Computed values

Crystal & Space group & Case & experiment & Functional & Remark & Result \\
\hline
MoGeO$_2$ & R$\bar{3}$m & -1% uniaxial strain along [11-20] & - & HSE12s & - & average v$_F$ 7.282 10⁵ m/s; ΔE vs. the undeformed cell 0.887 meV per atom; applied uniaxial stress (σ > 0 for tension) -2.145 GPa \\
In4AlGaAs4Sb2 & P1 & - & - & MACE-MPA-0 (machine-learned potential) & without LO-TO splitting & ω$_{max}$(Γ) 323 cm^-1 \\
PdIn$_2$ & I4/mcm & - & - & SevenNet-l3i5 (machine-learned potential) & - & bulk modulus B 66 GPa \\
InGaN$_2$ & I$\bar{4}$2d & -0.5% biaxial strain in the (001) plane & - & r²SCAN & - & volume per atom 13.3 Å³ per atom \\
Sr2STe & P4/mmm & - & - & GGA-PBEsol & - & minimum optical phonon frequency ω$_{min}$ at the Γ point (imaginary modes negative) 52.88 cm^-1 \\
La3YB4S12 & Pm & - & - & rSCAN & - & calculated band gap E$_g$ 1.99 eV \\
SnBi$_2$Se$_2$Te$_2$ & R3m & -0.8% biaxial strain in the (0001) plane & - & r2SCAN+rVV10 & - & volume per atom 31.1 Å³ per atom \\
Ra$_2$AuInO$_4$ & P4/mmm & - & - & B3PW91 & doubtful: the step to a band edge, which was taken from another method's bands, may not hold here & calculated band gap E$_g$ 3.05 eV \\
SeO2 & Aea2 & - & - & HSE06+D3(BJ) & - & minimum optical phonon frequency ω$_{min}$ at the Γ point (imaginary modes negative) -30.79 cm^-1 \\
SrRu$_2$GeAs & I4mm & +2% biaxial strain in the (001) plane & - & PET-OMat-S (machine-learned potential) & - & minimum optical phonon frequency ω$_{min}$ at the Γ point (imaginary modes negative) 101.5 cm^-1 \\
GeHfO$_4$ & C222$_1$ & - & - & GGA-PBEsol & - & average high-frequency dielectric constant 2.321; directionally averaged long-wavelength refractive index 1.523 \\
ZnTlAlSe$_3$Te & P1 & - & - & r2SCAN+rVV10 & - & formation energy per atom -0.60 eV/atom \\
KNa$_2$P & Fm$\bar{3}$m & - & - & r²SCAN & - & volume per atom 23.0 Å³ per atom \\
Au$_3$GaBi$_2$ & I4/mmm & - & - & GGA-PBEsol & - & electronic density of states near the Fermi level (within about 0.2 eV) 0.423 states/eV per atom; c$_{11}$ 92.00 GPa; c$_{12}$ 87.02 GPa; c$_{13}$ 49.34 GPa; c$_{33}$ 178.3 GPa; c$_{44}$ -9.23 GPa \\
SrRh3Zn2 & P6/mmm & - & - & HISS & - & electronic density of states near the Fermi level (within about 0.2 eV) 0.380 states/eV per atom \\
Co$_2$RhAl$_3$ & Cmmm & - & - & r²SCAN & - & calculated band gap E$_g$ 0.00 eV \\
Sn$_3$S$_5$Se & R3 & - & - & r2SCAN+SOC & - & harmonic mean of the directional hole effective masses 1.125 m_0 \\
V$_2$NbSb & Ama2 & on the lattice of Ti2NbSb & - & HSE & - & calculated band gap E$_g$ 0.00 eV \\
Mg$_2$AgInSe$_4$ & I$\bar{4}$2m & at 1 GPa & - & GGA-PBEsol & - & volume per atom 26.2 Å³ per atom \\
TaVIn & Imma & - & - & r2SCAN+SOC & - & electronic density of states near the Fermi level (within about 0.2 eV) 0.779 states/eV per atom \\
4H-ZnS & - & - & band gap 3.85 eV (4H) & B3PW91 & - & calculated band gap E$_g$ 3.72 eV \\
MgZnCd$_2$Te$_4$ & Amm2 & - & - & r²SCAN & - & formation energy per atom -0.68 eV/atom \\
MgCdZn2S4 & Amm2 & - & - & GGA-PBEsol & without LO-TO splitting & ω$_{max}$(Γ) 348 cm^-1 \\
Li$_2$In & I4/mmm & - & - & rSCAN & - & volume per atom 18.2 Å³ per atom \\